First-principles data

formula & theory & result \\
\hline
P3121 IrGe4(10-11) on Fdd2 Ba3P4(100) & r2SCAN+rVV10 & shortest distance across 2.51 Å \\
ZrS (001) (P4/nmm)/Ge$_2$As$_2$Te$_5$ (0001) (P$\bar{3}$m1) & r2SCAN+rVV10 & shortest distance across 3.20 Å; interface dipole -0.891 eV \\
Cu$_2$SnTe$_3$ (010) (Imm2)/RbCaF$_3$ (110) (Pm$\bar{3}$m), coincidence cell 4 & r2SCAN+rVV10 & shortest distance across 2.06 Å; interface dipole 0.426 eV \\
I4/mmm Mn2Au(001) on P-4m2 CdZnTe2(100) [zincblende (110)] & r2SCAN+rVV10 & shortest distance across 2.52 Å; interface dipole -0.174 eV \\
Nb (110) (Im$\bar{3}$m)/LaYO$_3$ (100) (Pnma) & r2SCAN+rVV10 & shortest distance across 2.01 Å; interface dipole 2.16 eV \\
LaCuOSe (100) (P4/nmm)/Sr$_2$In$_2$O$_5$ (100) (Ima2) & r2SCAN+rVV10 & shortest distance across 2.06 Å; interface dipole 0.433 eV \\
PtSn (10$\bar{1}$1) (P6$_3$/mmc)/BaAl$_2$Te$_4$ (100) (P4/nbm) & r2SCAN+rVV10 & shortest distance across 2.50 Å; interface dipole 0.563 eV \\
Ca$_2$Ga$_2$O$_5$ (010) (Ima2)/BiAlO$_3$ (11$\bar{2}$0) (R3c) & r2SCAN+rVV10 & shortest distance across 1.85 Å \\
Pm-3n V3Sb(111) on P-3m1 La2O3(0001) & r2SCAN+rVV10 & shortest distance across 1.93 Å; interface dipole 1.62 eV \\
NbRh$_3$ (110) (Pm$\bar{3}$m)/CdF$_2$ (110) (Fm$\bar{3}$m) & r2SCAN+rVV10 & shortest distance across 2.19 Å; interface dipole 0.0544 eV \\
P63/mmc TaS2(0001) on R-3m RbPrSe2(0001) & r2SCAN+rVV10 & shortest distance across 3.24 Å; interface dipole 3.90 eV \\
ZrN (100) (Fm$\bar{3}$m)/LuVO$_4$ (110) (I4$_1$/amd) & r2SCAN+rVV10 & shortest distance across 2.11 Å; interface dipole -2.76 eV \\
Fm-3m TiC(100) on Pm-3m Ca3PN(110) & r2SCAN+rVV10 & shortest distance across 2.64 Å; interface dipole 2.36 eV \\
Ag (110) (Fm$\bar{3}$m)/BaTiF$_6$ (11$\bar{2}$0) (R$\bar{3}$m) & r2SCAN+rVV10 & shortest distance across 2.52 Å; interface dipole -0.465 eV \\
TiAl$_3$ (101) (I4/mmm)/GeS (100) (Pnma) & r2SCAN+rVV10 & shortest distance across 2.35 Å; interface dipole 0.0988 eV \\
Nb (110) (Im$\bar{3}$m)/MgMoN$_2$ (10$\bar{1}$0) (P6$_3$/mmc) & r2SCAN+rVV10 & shortest distance across 2.24 Å; interface dipole 1.17 eV \\
Fm-3m Au(110) on Cmcm Sr2Ta2O7(010) & r2SCAN+rVV10 & shortest distance across 2.53 Å; interface dipole 0.575 eV \\
Nb (100) (Im$\bar{3}$m)/BiVO$_4$ (010) (Pbcn) & r2SCAN+rVV10 & shortest distance across 2.04 Å; interface dipole -1.28 eV \\
TiC (100) (Fm$\bar{3}$m)/Ag$_3$AsS$_3$ (11$\bar{2}$0) (R3c) & r2SCAN+rVV10 & shortest distance across 2.20 Å; interface dipole -0.715 eV \\
P21/c Ca3WO6(010) on R3c BiAlO3(11-20), fit 2 & r2SCAN+rVV10 & shortest distance across 1.83 Å \\
P-43m Cu3TaTe4(100) on Fd-3m ZnAl2O4(100), fit 2 & r2SCAN+rVV10 & shortest distance across 1.98 Å; interface dipole -1.26 eV \\
Ir (110) (Fm$\bar{3}$m)/ZrSe$_3$ (001) (P2$_1$/m) & r2SCAN+rVV10 & shortest distance across 2.45 Å; interface dipole 0.395 eV \\
YCu$_5$ (0001) (P6/mmm)/BN (111)B (F$\bar{4}$3m) & r2SCAN+rVV10 & shortest distance across 1.99 Å; interface dipole -1.39 eV \\
P-3m1 Sc2C(0001) on R-3m CuInO2(11-20), fit 2 & r2SCAN+rVV10 & shortest distance across 2.02 Å; interface dipole 0.546 eV \\
Fm-3m TaN(100) on Fd-3m Si(100) & r2SCAN+rVV10 & shortest distance across 1.82 Å; interface dipole -1.61 eV \\
Mo$_3$Ga (111) (Pm$\bar{3}$n)/Ge (111) (Fd$\bar{3}$m) & r2SCAN+rVV10 & shortest distance across 2.47 Å; interface dipole -0.912 eV \\
Nb$_2$Se$_9$ (001) (P$\bar{1}$)/InP (100) (F$\bar{4}$3m) & r2SCAN+rVV10 & shortest distance across 2.31 Å \\
ZrAl$_3$ (001) (I4/mmm)/ZnSnAs$_2$ (110) (I$\bar{4}$2d) & r2SCAN+rVV10 & shortest distance across 2.67 Å; interface dipole -0.408 eV \\
P63/mmc Ho(0001) on R-3m GeSb2Te4(0001) & r2SCAN+rVV10 & shortest distance across 2.96 Å; interface dipole -0.870 eV \\
VNi$_3$ (101) (I4/mmm)/BaWO$_4$ (001) (I4$_1$/a), coincidence cell 3 & r2SCAN+rVV10 & shortest distance across 1.76 Å; interface dipole 0.362 eV \\
Al (100) (Fm$\bar{3}$m)/4H SiC (10$\bar{1}$0) & r2SCAN+rVV10 & shortest distance across 1.96 Å; interface dipole -0.367 eV \\
Sr (0001) (P6$_3$/mmc)/Sc$_4$C$_3$ (110) (I$\bar{4}$3d) & r2SCAN+rVV10 & shortest distance across 2.67 Å \\